DFT results

[HSE06 + spin-orbit coupling] B substituting for Ge in plane 3 (site 3, 2 Ge and 2 Si neighbors) at the a-Ti0.50(Si,Ge)0.50/Si0.5Ge0.5 interface, sample 1: segregation energy relative to the bulk = -0.58 eV, electron SBH shift = 0.658 eV
[r²SCAN (our DFT code, on VASP's structure)] sulfur replacing silicon at site 4 (surrounded by 1 Co and 4 Si) in atomic plane 2 of sample 2 of an amorphous Co0.50Si0.50 contact on silicon: segregation energy relative to the bulk = -1.66 eV, electron SBH shift = -0.550 eV
[HSE06 + spin-orbit coupling] Sb for Si in the film (site 1, with 3 Ti and 2 Si as neighbours) at a contact of amorphous Ti0.50Si0.50 on Si, sample 7: segregation energy relative to the bulk = -1.44 eV, electron SBH shift = -0.074 eV
[HSE06 (VASP, unrelaxed)] tin replacing silicon at site 2 (surrounded by 2 Ti and 2 Si) in atomic plane 1 of sample 10 of an amorphous Ti0.50Si0.50 contact on silicon: segregation energy relative to the bulk = -0.97 eV, electron SBH shift = 0.000 eV
[r²SCAN (VASP, unrelaxed, k points: 2)] a-Ti0.62(Si,Ge)0.38/Si0.5Ge0.5 contact sample #2 with Si-site P (plane 2, site #3, neighbors 1 × Ti, 2 × Ge, 2 × Si): segregation energy relative to the bulk = -0.47 eV, electron SBH shift = -0.220 eV
[r²SCAN (VASP, relaxed)] antimony impurity occupying silicon site 1 in plane 3, surrounded by 4 Si, at an amorphous Ni0.50Si0.50 contact on silicon (sample 3): segregation energy relative to the bulk = -0.64 eV, electron SBH shift = -0.801 eV, added volume ΔV from the dopant = 8.27 Å³
[r²SCAN (our DFT code, on VASP's structure, k points: 4)] P for Si in plane 2 (site 1, with 4 Si as neighbours) at a contact of amorphous Ni0.50Si0.50 on Si, sample 3: segregation energy relative to the bulk = -1.00 eV, electron SBH shift = -0.559 eV
[HSE06 + spin-orbit coupling] gallium impurity occupying silicon site 3 in plane 2, surrounded by 4 Si, at an amorphous Zr0.50Si0.50 contact on silicon (sample 1): segregation energy relative to the bulk = -0.68 eV, electron SBH shift = 0.319 eV
[HSE06 + spin-orbit coupling] carbon replacing silicon at site 2 (surrounded by 3 Hf and 3 Si) in atomic plane 1 of sample 3 of an amorphous Hf0.50Si0.50 contact on silicon: segregation energy relative to the bulk = -0.91 eV, electron SBH shift = 0.192 eV
[r²SCAN (VASP, unrelaxed, k points: 4)] P for Ge in plane 3 (site 2, with 3 Ge and 1 Si as neighbours) at a contact of amorphous Ni0.50(Si,Ge)0.50 on Si0.5Ge0.5, sample 3: segregation energy relative to the bulk = -0.79 eV, electron SBH shift = -0.397 eV
[HSE06 (VASP, unrelaxed)] substitutional Se on Si site 1, coordinated by 2 Ti and 2 Si, on the film side of the interface between Si and amorphous Ti0.50Si0.50 (wide sample 9): segregation energy relative to the bulk = -2.12 eV, electron SBH shift = -0.109 eV
[HSE06 + spin-orbit coupling] As substituting for Ge in plane 4 (site 3, 1 Ge and 3 Si neighbors) at the a-Ti0.50(Si,Ge)0.50/Si0.5Ge0.5 interface, sample 6: segregation energy relative to the bulk = -0.66 eV, electron SBH shift = -0.652 eV